S interstitial defect inside an unsupported 2H-MoS2 monolayer with 4% in-plane biaxial tensile strain by rev-vdW-DF2 (remark: the same atoms are lower as another defect; such values missed their lab check) → (0/+1) donor level above the valence band -0.09 eV, donor ionization energy (0/+1) 1.00 eV, ε(+1/0) − E_vac -6.03 eV, acceptor ionization energy (-1/0) 1.39 eV, (-1/0) acceptor level below the conduction band -0.49 eV, ε(0/-1) − E_vac -4.55 eV
sinoite (Si2ON2), As-on-Si substitution (AsSi) by HSE06 (remark: the host's gap may be too narrow; this method missed its lab check) → (-1/+1) transition level above the valence band 3.66 eV, (-1/+1) transition level below the conduction band 2.93 eV, (-3/-1) transition level above the valence band 5.60 eV, (-3/-1) transition level below the conduction band 1.00 eV
CH3 on Se's site in free-standing monolayer 2H-WSe2 by dielectric-dependent range-separated hybrid r2SCAN (remark: the same atoms are lower as another defect; such values missed their lab check) → (0/+1) donor level above the valence band 1.43 eV, donor ionization energy (0/+1) 1.15 eV, ε(+1/0) − E_vac -4.34 eV, acceptor ionization energy (-1/0) 2.10 eV, (-1/0) acceptor level below the conduction band 0.48 eV, ε(0/-1) − E_vac -3.67 eV
Ru substitutional at the Hf site of freestanding single-layer 1T-HfS2 by r2SCAN+rVV10 (remark: such values missed their lab check) → (-2/-1) double acceptor level above the valence band 1.46 eV, (-2/-1) double acceptor level below the conduction band 0.16 eV, ε(-1/-2) − E_vac -5.25 eV
single O atom adsorbed on free-standing puckered GeS monolayer by HSE06 (remark: the carrier is lower when delocalised; the same atoms are lower as another defect; one charge is never the lowest in HSE06 (negative U); an unsure charge correction; such values missed their lab check) → (+1/+2) double donor level above the valence band -0.06 eV, (+1/+2) double donor level below the conduction band 2.52 eV, ε(+2/+1) − E_vac -5.65 eV
monoclinic As2Se3 (P21/c), Cl on Se's site, on the 4e site with 2 As neighbours at a mean 2.41 Å by HSE06 (remark: this method missed its lab check) → (0/+1) donor level above the valence band 1.08 eV, donor ionization energy (0/+1) 0.98 eV, acceptor ionization energy (-1/0) 1.66 eV, (-1/0) acceptor level below the conduction band 0.40 eV
ordered Ga0.125Al0.875N (Cm), B-on-N substitution (BN), ordered alloy, 4b site with 3 Al and 1 Ga nearest neighbors at an average distance of 1.90 Å by DD-RSH-CAM → (-2/-1) double acceptor level above the valence band 4.18 eV, (-2/-1) double acceptor level below the conduction band 1.81 eV
beta-Si3N4, Rh at an interstitial site (Rh_i), μ_tot(q = +2) = 1 μB, μ_tot(q = +1) = 2 μB by DD-r2SCAN → (+1/+2) double donor level above the valence band 0.83 eV, (+1/+2) double donor level below the conduction band 6.12 eV
Sb atom adsorbed on the surface of a freestanding 1T-SnSe2 monolayer by HSE06 (remark: depends on the cell's size; the carrier is lower when delocalised; such values missed their lab check) → acceptor ionization energy (-1/0) 1.90 eV, (-1/0) acceptor level below the conduction band -0.38 eV, ε(0/-1) − E_vac -4.67 eV
zinc-blende Si0.5Ge0.5 (F-43m), Co at an interstitial site (Co_i), chemically ordered alloy, total spin moment of 2 μ_B in the +1 charge state and 3 μ_B in the 0 charge state by HSE06 → (0/+1) donor level above the valence band 1.01 eV, donor ionization energy (0/+1) 0.08 eV
C interstitial inside the layer of free-standing monolayer 2H-MoSe2 by r2SCAN+rVV10 + SOC (remark: such values missed their lab check) → (+1/+2) double donor level above the valence band -0.61 eV, (+1/+2) double donor level below the conduction band 2.07 eV, ε(+2/+1) − E_vac -6.09 eV
α-quartz SiO2 (P3221), Be-on-Si substitution (BeSi), μ_tot(q = -1) = 1 μB, μ_tot(q = -2) = 0 μB by HISS (remark: this method missed its lab check) → (-2/-1) double acceptor level above the valence band 4.01 eV, (-2/-1) double acceptor level below the conduction band 4.97 eV
Y3Al5O12 garnet, P at an interstitial site (P_i) by r2SCAN with HSE06 band edges (remark: a lower state may be missing; the host's gap may be too narrow) → (-1/+1) transition level above the valence band 4.39 eV, (-1/+1) transition level below the conduction band 1.87 eV
one extra La atom in carbon-doped silicon oxide (SiCOH) with a 1:3 methyl-to-Si ratio, energetically preferred site of each cell, arithmetic mean over cells by r2SCAN+rVV10 on r2SCAN geometries (remark: not checked against measurements; the glass is a bond-switching model) → (+1/+2) double donor level above the valence band 1.87 eV, (0/+1) donor level above the valence band 4.97 eV
wurtzite AlN (P63mc), Ge–vacancy complex (GeAl–VN), ground-state structure at each charge state q by HSE06 (remark: not checked against measurements) → (+1/+2) double donor level above the valence band 2.99 eV, ∂(ε(+2/+1) − E_VBM)/∂P -6 meV/GPa, pressure coefficient of the energy separation from the (+2/+1) level up to the CBM 50 meV/GPa
alpha-Al2O3 (R-3c), Ru at an interstitial site (Ru_i), ground-state structure at each charge state q by r²SCAN (remark: not checked against measurements) → (+2/+3) triple donor level above the valence band 1.13 eV, ∂(ε(+3/+2) − E_VBM)/∂P -22 meV/GPa, pressure coefficient of the energy separation from the (+3/+2) level up to the CBM 72 meV/GPa
O at an interstitial site in amorphous In-Ga-Zn oxide (In:Ga:Zn = 1:2:1 at. ratio), mean value over the sites by HSE06 (remark: a learned potential made the glass; not checked against measurements, and a related check on crystals missed) → (-2/0) transition level above the valence band 1.60 eV
B4C (Cm), Ti at an interstitial site (Ti_i) by HSE06 (remark: a lower state may be missing; less sure for a partly filled d or f shell; a charge may not be stable; the host's gap may be too narrow; this method missed its lab check) → (+3/+4) transition level above the valence band 0.07 eV, (+3/+4) transition level below the conduction band 3.73 eV
C (Fd-3m), substitutional Cl dopant (ClC) by G0W0@r2SCAN + r2SCAN relaxation energies (remark: the host's gap may be too narrow; not converged with the cell's size; not checked against measurements) → (0/+1) donor level above the valence band 2.94 eV
4H-SiC (P63mc), Cl on C's site, on the hexagonal site of C, net spin 1 μB at charge 0 and 0 μB at charge -1 by HSE06 → acceptor ionization energy (-1/0) 2.81 eV, (-1/0) acceptor level below the conduction band 0.33 eV
oxygen interstitial defect in a-In-Zn-O, In/Zn = 1/2, at a site where it rests at charge 0 as a peroxide ion, with O bonded to Zn at 1.97 Å, Zn at 2.08 Å, and O bonded to In at 2.13 Å, In at 2.23 Å, Zn at 2.42 Å by r²SCAN (remark: a learned potential made the glass; not checked against measurements, and a related check on crystals missed; one site in one model) → (-2/0) transition level above the valence band 0.70 eV
Ge substitutional at the Se site of freestanding single-layer InSe by r2SCAN+rVV10 + SOC (remark: such values missed their lab check) → acceptor ionization energy (-1/0) 1.47 eV, (-1/0) acceptor level below the conduction band 0.57 eV, ε(0/-1) − E_vac -4.77 eV, (-2/-1) double acceptor level above the valence band 2.31 eV, (-2/-1) double acceptor level below the conduction band -0.27 eV, ε(-1/-2) − E_vac -3.93 eV
monoclinic ZrO2 (P21/c), Hg-on-Zr substitution (HgZr), μ_tot(q = -1) = 1 μB, μ_tot(q = -2) = 0 μB by HSE06 (remark: one charge is never the lowest (negative U)) → (-2/-1) double acceptor level above the valence band 1.35 eV, (-2/-1) double acceptor level below the conduction band 3.94 eV
interstitial ruthenium impurity in amorphous hydrogenated carbon (a-C:H, 36% H), energetically preferred site of each cell, arithmetic mean over cells by DD-PBE0 on r2SCAN geometries (remark: not checked against measurements; the glass is a bond-switching model; inside a band) → (+1/+2) double donor level above the valence band -0.44 eV
hexagonal GaN, Ni at an interstitial site (Ni_i) by DD-RSH-CAM (remark: a lower state may be missing; less sure for a partly filled d or f shell; this method missed its lab check) → (+1/+2) double donor level above the valence band 2.47 eV, (+1/+2) double donor level below the conduction band 1.16 eV
cubic SrTiO3, Al-on-Sr substitution (AlSr) by HSE06 + a hydrogenic model with r2SCAN's band mass (remark: the host's gap is unsure; this method missed its lab check) → (0/+1) donor level above the valence band 3.33 eV, donor ionization energy (0/+1) 0.00 eV
cubic Y2O3, H–H complex (H_i–H_i), ground-state structure at each charge state q by r²SCAN (remark: the pair may not be bound; not checked against measurements) → (0/+2) transition level above the valence band 2.33 eV, ∂(ε(+2/0) − E_VBM)/∂P -2 meV/GPa, pressure coefficient of the energy separation from the (+2/0) level up to the CBM 29 meV/GPa
interstitial O in amorphous InGaZnO4, at a site where it rests at charge 0 as a peroxide ion, with O bonded to Ga at 2.04 Å, Zn at 2.16 Å, In at 2.27 Å, and O bonded to Ga at 2.06 Å, Ga at 2.15 Å, In at 2.42 Å by r²SCAN (remark: a learned potential made the glass; not checked against measurements, and a related check on crystals missed; one site in one model) → (-2/0) transition level above the valence band 0.83 eV
amorphous gallium zinc oxide (1:5 Ga:Zn) with one O replaced by N, on a fourfold-coordinated O site with Zn neighbors at 1.93, 1.95, 1.95 and 2.02 Å in the defect-free host by HSE06 (remark: a learned potential made the glass; not checked against measurements, and a related check on crystals missed; one site in one model) → (-1/+1) transition level above the valence band 1.16 eV
diamond-cubic Ge (Fd-3m), S on Ge's site by HSE06 (remark: an unsure finite-size correction; spin-orbit coupling matters here, and is left out; a charge may not be stable; this method missed its lab check) → (+1/+2) double donor level above the valence band 0.18 eV, (+1/+2) double donor level below the conduction band 0.58 eV; vs experiment: Ge (Fd-3m): defect level below the conduction band = 0.28 eV (for S, double donor, neutral state D0 (0/+), substitutional)
ZnTe (F-43m), Hf on Zn's site by DD-RSH-CAM (remark: spin-orbit coupling matters here, and is left out; less sure for a partly filled d or f shell) → (+1/+2) double donor level above the valence band 1.14 eV, (+1/+2) double donor level below the conduction band 1.66 eV, (0/+1) donor level above the valence band 1.86 eV, donor ionization energy (0/+1) 0.95 eV, acceptor ionization energy (-1/0) 2.40 eV, (-1/0) acceptor level below the conduction band 0.41 eV
zinc-blende AlSb, N-on-Sb substitution (NSb) by r2SCAN+rVV10 with HSE06 band edges (remark: a charge may not be stable; spin-orbit coupling matters here, and is left out) → (-2/-1) double acceptor level above the valence band 1.67 eV, (-2/-1) double acceptor level below the conduction band 0.09 eV